HSE06 hybrid DFT predicts that Cs2Rb2Ag2PAs in Pm has a mean bond length at the Cs site for 15-fold coordination of 3.947 Å and a mean bond length at the Rb site for 15-fold coordination of 3.939 Å.